DFT results

When a primary Si recoil in SiO₂ (low-quartz structure, supercell of 180 atoms at 0 K, struck atom bound to 4 O and launched with 39.1 eV along [0.5 0.5 -1 -0.51], 36° from the vector to a bonded atom, O at forward distance 3.4 Å and lateral offset 0.7 Å, one simulation) is calculated with RPBE on r²SCAN geometries (remark: not checked against measurements), the potential energy over the perfect crystal's (at the trajectory's highest frame) is 27.67 eV.

We ran r²SCAN+rVV10 on amorphous InGaZnO₄ with 7.7 HBr nm⁻² adsorbed on the clean surface (surface area of 1.16 nm² per cell) (remark: a rebuilt layer, which a real surface needn't reach; from a provisional projection; one patch of a glass that a learned potential made) and found that its mean H-O ICOHP (added H bonded to 1 O) is -9.14 eV and its mean H-O bond order ICOBI (added H bonded to 1 O) is 0.75.

We ran r²SCAN+rVV10 on rev-vdW-DF2 geometries on an ordered monolayer of the phosphonic acid C4H11O3P (R-PO(OH)2 → RPO3H* + ½ H2, R = butyl) on clean W(110) (1-molecule cell, 3.54 molecules/nm²) (remark: this kind of calculation missed its lab check; such changes were mostly too negative) and found that its change in work function on coating is -2.38 eV.

We ran r²SCAN on r²SCAN+rVV10 geometries on the reaction P=O + HF → P(F)-OH of one molecule with one P=O bond in Si₃₂P₄O₇₄ supercell representing PSG with Si/P = 8 (one typical 1.45 Å bond, attacked P center with r_P–O = 1.45/1.57/1.57/1.58 Å, O of P=O coordinated by 1 P) (remark: the same calculation in r2SCAN+rVV10 missed its lab check on reaction energies; the glass is a bond-switching model) and found that its reaction energy (from the free gas and the empty glass, negative if favourable) is 0.14 eV.

When Si–Br bond cleavage by F⁻ in Si(SiH₃)₃–Br (a cluster model of halogen-etched silicon) in aqueous solution (explicit solvation by 3 further H2O, 1 mol dm⁻³ etchant, by an associative mechanism) is calculated with ωB97M-V/C-PCM//B3LYP-D4 (remark: this method missed its lab check; the change with temperature is unreliable; rough, as its top isn't a saddle), the log10 of the Eyring rate per bond in s⁻¹ (80 °C, 1 mol/L of etchant) is 4.7.

We ran transition-state theory on HSE06-D3(BJ)//r²SCAN+rVV10 on bis(tert-butylimido)bis(dimethylamido)molybdenum adsorbed on amorphous Ta2O5 with 4.7 OH per nm² (1.27 nm² cell) (remark: not checked against measurements; a lower, reacted state exists; crowded by its periodic images; one patch of a glass that a learned potential made; the slab has a lower form) and found that its Arrhenius activation energy of molecular desorption (250 °C) is 1.92 eV, its log10 of the rate constant of molecular desorption in s⁻¹ (150 °C) is -1.0, its log10 of the rate constant of molecular desorption in s⁻¹ (250 °C) is 3.3, its log10 of the rate constant of molecular desorption in s⁻¹ (350 °C) is 6.3 and its log10 of the rate constant of molecular desorption in s⁻¹ (450 °C) is 8.4.

When the reaction Ru(EtCp)2 → C14H17Ru* + H* (by C-H scission; Ru(EtCp)2 = bis(ethylcyclopentadienyl)ruthenium) at a full inhibitor layer of acetic acid (bound by AcOH → C2H3O2* + ½ H2; 6.7 per nm²), less one molecule per cell, on clean Cu(111) (A = 1.48 nm² per cell) is calculated with rev-vdW-DF2//r²SCAN+rVV10 (remark: not checked against measurements; the inhibitors move aside, over an unknown barrier), the reaction energy (from the separated reactants to the adsorbed products) is 0.95 eV.

When gaseous MgH(OH) (name: hydrido(hydroxo)magnesium) is calculated with binary-encounter-Bethe (BEB) theory on Hartree-Fock orbitals with an ωB97M-V threshold (remark: not checked against measurements), the total electron-impact ionization cross section at 12 eV is 0.252 Å², the total electron-impact ionization cross section at 15 eV is 1.14 Å², the total electron-impact ionization cross section at 20 eV is 2.38 Å², the total electron-impact ionization cross section at 30 eV is 3.87 Å², the total electron-impact ionization cross section at 50 eV is 4.87 Å² and the total electron-impact ionization cross section at 70 eV is 5.00 Å².

When the gas-phase ion-pair formation e⁻ + MoCpMe(CO)3 → MoCp(CO)3⁺ + CH3⁻ + e⁻ is calculated with PBE0-D3(BJ)//ωB97X-D3(BJ) (remark: not checked against measurements), the thermochemical threshold energy at 0 K is 9.29 eV.

We ran transition-state theory on optB88-vdW//r²SCAN+rVV10 on the reaction HfCl4 → HfCl3* + Cl* on clean Mo(110) (1.12 nm² surface unit cell, gas-phase pressure of 10 Pa) (remark: r2SCAN+rVV10 missed its lab check on sticking probabilities; an unconfirmed saddle; with estimated vibrations) and found that its Arrhenius activation energy of the reaction from the adsorbed state (250 °C) is 0.11 eV, its log10 of the rate constant of the reaction from the adsorbed state in s⁻¹ (250 °C) is 12.1 and its log10 of the forward rate per site in s⁻¹, ignoring the reverse reaction (250 °C) is 4.1.

When vacant O site near the boundary between non-crystalline SiO₂ and non-crystalline InGaZnO₄ (model 2) (5.7 Å deep in a-SiO₂, measured from interface 1) is calculated with HSE06 (remark: one site in one model; shallow levels aren't counted), the stable charge with the Fermi level at the VBM of amorphous InGaZnO4 is 2 e and the stable charge with the Fermi level at the CBM of amorphous InGaZnO4 is 0.00 e.

When the N_As defect in AlAs (electrically neutral, 1x10^20 defects/cc) is calculated with HSE06 (partly with r²SCAN force constants) + T-matrix and Boltzmann transport (remark: the same calculation in r2SCAN missed its lab check), the reduction of the lattice thermal conductivity at 300 K is 52 % and the added thermal resistivity at 300 K is 11 m K/kW.

When gaseous GeMe3(OMe) (name: methoxytrimethylgermane) is calculated with r²SCAN-D4//ωB97X-D3(BJ) (remark: not checked against measurements), the vertical ionization energy is 8.91 eV and the adiabatic ionization energy is 8.60 eV.

When C on Ta's site in ferroelectric LiTaO3 (R3c) is calculated with HSE06 (remark: the host's gap is unsure; not checked against measurements), the transition level above valence band (+3/-1) is 1.81 eV and the transition level below conduction band (+3/-1) is 3.68 eV.

When the Al_Hf defect in o-HfO₂ (Pca2₁, orthorhombic) (charge state 0, total spin 1/2, approximate point group C1) is calculated with r²SCAN on HSE06 geometries (remark: a lower, rearranged state exists; the electron may be partly the host's own), the net spin on all the Al atoms is -0.01 electrons, the net spin on all the Hf atoms is -0.02 electrons and the net spin on all the O atoms is 1.03 electrons.

When MoO2Cl2 adsorbed on a full inhibitor layer of acetic acid (bound by AcOH → C2H3O2* + H*; 3.2 per nm²), less one molecule per cell, on bare C54-phase TiSi₂(001) (A = 1.57 nm² per cell) is calculated with transition-state theory on r²SCAN+rVV10 (remark: not checked against measurements; the slab has a lower form; with estimated vibrations), the Arrhenius activation energy of molecular desorption (400 °C) is 2.92 eV, the log10 of the prefactor of molecular desorption in s⁻¹ (400 °C) is 17.9, the log10 of the rate constant of molecular desorption in s⁻¹ (250 °C) is -10.3, the log10 of the rate constant of molecular desorption in s⁻¹ (400 °C) is -4.0 and the log10 of the rate constant of molecular desorption in s⁻¹ (550 °C) is 0.0.

We ran HSE06 + a hydrogenic model with r²SCAN's band mass on the Cl_O defect in anatase (TiO₂) (remark: the host's gap is unsure; this method missed its lab check) and found that its transition level above valence band (+1/0) is 3.68 eV and its transition level below conduction band (+1/0) is 0.00 eV.

We ran harmonic transition-state theory on optB88-vdW//rev-vdW-DF2 on CH₃NC(CH₃)(O)NCH₃* decomposition to Me-amd* and O* over Ru(0001) (Me-amd: N,N'-dimethylacetamidinate) (remark: the same calculation in rev-vdW-DF2 missed its lab check on barriers) and found that its log10 of the forward rate constant in s⁻¹ (200 °C) is 9.4, its log10 of the forward rate constant in s⁻¹ (300 °C) is 10.2, its log10 of the forward rate constant in s⁻¹ (400 °C) is 10.7 and its log10 of the backward rate constant in s⁻¹ (300 °C, per site at unit coverages) is -2.6.

When monoclinic (P21/c) ZrO2 with Ba on 6.25% of the cation sites and compensating vacancies on 3.12% of the O sites (clamped to the polar phase's (001) plane at +2% biaxial strain, in its own lowest orientation, one quasi-random Zr30Ba2O62 cell) is calculated with r²SCAN+rVV10, the effective coordination number of Ba is 5.7, the mean bond length of Ba is 2.551 Å, the effective coordination number of Zr is 6.4, the mean bond length of Zr is 2.132 Å, the effective coordination number of O is 3.2 and the mean bond length of O is 2.136 Å.

When the elementary step Al(CH₃CH(CH₂)CH₃)I* → CH₃CH(CH₂)CH₃* + AlI* over Al₃Sc(111) (Al/Sc-terminated) is calculated with rev-vdW-DF2, the Al-C distance in the transition state (breaking bond) is 2.63 Å, the magnitude of the transition state's imaginary frequency (rigid slab) is 83 cm-1, the net Bader charge on the adsorbate in the transition state is -1.04 e and the zero-point correction to the forward barrier is -0.03 eV.

We ran ωB97M-V/C-PCM//B3LYP-D4 on Si-O scission by HF with HCl (aqueous, SiO₂ modeled as the cluster Si(OSiH₃)₃-OH) (with 3 extra water molecules treated explicitly, 1 mol L⁻¹ preassembled etchant, via an associative pathway) (remark: this method missed its lab check; in ωB97M-V/SMD it lies below a neighboring minimum, so is no barrier from that side) and found that its Gibbs energy of the second transition state relative to the separated reactants (H transfer, 25 °C) is 49.3 kJ/mol, its Gibbs energy of the third transition state relative to the separated reactants (H transfer, 25 °C) is 36.5 kJ/mol and its Gibbs energy of the fourth transition state relative to the separated reactants (H transfer, 25 °C) is 36.5 kJ/mol.

We ran transition-state theory on HSE06-D3(BJ)//r²SCAN+rVV10 on SiH4 adsorbed on clean Ge(100)-p(2×2) with buckled dimers (A = 1.28 nm² per cell) (remark: not checked against measurements) and found that its Arrhenius activation energy of molecular desorption (250 °C) is 0.39 eV, its log10 of the rate constant of molecular desorption in s⁻¹ (150 °C) is 9.7, its log10 of the rate constant of molecular desorption in s⁻¹ (250 °C) is 10.6, its log10 of the rate constant of molecular desorption in s⁻¹ (350 °C) is 11.2 and its log10 of the rate constant of molecular desorption in s⁻¹ (450 °C) is 11.6.

We ran r²SCAN on PBEsol geometries on randomly located carbon interstitial defects (C_i) in RhAl (Pm3̄m, cubic) (11.8 defects per 100 lattice sites) (remark: a cell changed shape, which a film might not allow; not fully relaxed) and found that its rough share of the projected density of states at the Fermi level (on Rh) is 88 %, its rough share of the projected density of states at the Fermi level (on Al) is 5 % and its rough share of the projected density of states at the Fermi level (on C) is 7 %.

When a slab model of the monoclinic Hf₀.₅Zr₀.₅O₂ (1̄11) surface (P21/c, free-standing, 3 cation layers) (alternating Hf and Zr planes, 4 H₂O adsorbed per 44 Å² cell on each surface) is calculated with r²SCAN+rVV10 (remark: not checked against measurements), the effective coordination number in cation layer 1 (counted from the surface, mean of both faces) is 6.7 and the effective coordination number in cation layer 2 (counted from the surface, mean of both faces) is 6.8.

We ran PBEsol ΔSCF on r²SCAN geometries on interstitial B in zinc-blende SiGe (F-43m) (an ordered alloy, charge +1, atom: Ge with 1 B at 2.15 Å and 3 Si at 2.43 Å, 2.1 Å from the defect) (remark: such values missed their lab check; one k-point can split like atoms by about 0.3 eV) and found that its core-level Ge 2p binding-energy shift (relative to the perfect crystal) is 0.31 eV.

When [Hf(OH)(H₂O)₇]3+ in water (triangular dodecahedron, spin multiplicity 1) is calculated with B3LYP-D4/C-PCM with 12 explicit outer waters, the mean bond length from Hf to hydroxide is 2.049 Å, the mean bond length from Hf to water is 2.265 Å, the mean number of hydrogen bonds donated to the outer waters is 13.5 and the mean number of hydrogen bonds accepted from the outer waters is 2.5.

We ran r²SCAN+rVV10 on atomic Cl adsorbed on bare Si(111), with adatoms and rest atoms (2×2) (coverage 0.65 per nm²) (remark: the gap nearly closes, so it's sensitive to the cell and method; some Bader basins are ill defined) and found that its net Bader charge on the adsorbate is -0.78 e.

We ran LAK on r²SCAN geometries on an O atom (neighbours Ga at 1.84 Å (which has 5 O), Ga at 1.86 Å (4 O), Ga at 1.88 Å (5 O); 2.57 Å from the defect) at interstitial H (charge -1; as H on metal; nearest metals Ga at 1.6 Å, Ga at 2.8 Å, Ga at 2.9 Å, Ga at 3.0 Å and Ga at 3.2 Å) in amorphous Ga2O3 (remark: such values missed their lab check; a learned potential made the glass; usually not the lowest form at this charge) and found that its quadrupole coupling C_Q of ¹⁷O is 3.28 MHz and its field-gradient asymmetry η is 0.12.

When the polar Pca2₁ phase of ZrO₂ with 3.12 cat.% Be and compensating vacancies on 1.56% of O sites (stress-free, one Zr₃₁BeO₆₃ SQS, monodomain, 1 = long axis, 3 = polarization direction with fluorite as the nonpolar reference) is calculated with r2SCAN (remark: not checked against measurements), the elastic constant C11 is 323 GPa, the elastic constant C22 is 358 GPa, the elastic constant C33 is 349 GPa, the elastic constant C23 is 111 GPa, the elastic constant C13 is 99 GPa and the elastic constant C12 is 128 GPa.

When the aqueous cleavage of the Sn-O bond of Sn(OH)3-OSn(OH)2CH3 (a cluster model of a tin-oxo resist) by water (3 further explicit waters, in pure water, hydrolysis) is calculated with r²SCAN-D4/SMD//B3LYP-D4 (remark: this method missed its lab check; includes the metal's uptake of water; the metal may hold too few waters; forms with a further bridge, which can be much lower, were left out), the Gibbs energy of the reactant complex relative to the separated reactants (25 °C) is -61.5 kJ/mol, the Gibbs energy of the transition state relative to the separated reactants (Sn-O breaks, 25 °C) is -21.6 kJ/mol and the Gibbs energy of the product complex relative to the separated reactants (25 °C) is -26.3 kJ/mol.

When the surface dissociation step H₂(ad) → 2 H(ad) on rhodium(111) with a pre-existing oxygen coverage of 7.9 atoms per nm² (in-plane cell area 1.01 nm²) is calculated with r²SCAN+rVV10//rev-vdW-DF2 (remark: the same calculation in rev-vdW-DF2 missed its lab check on clean surfaces' barriers; the layer rearranges into a higher form than its reference, and a lower one may exist; the search may have missed a lower arrangement of the layer; getting through the layer probably has a higher barrier; the slab's lower magnetic state isn't used; it binds differently on the clean surface), the energy of the transition state less that on the clean surface, both relative to the gas is 0.59 eV.

We ran ωB97M-V without VV10//ωB97X-D3(BJ) on gaseous Ni(CO)3(PF3) (name: tricarbonyl(trifluorophosphine)nickel) and found that its dipole moment is 0.81 D.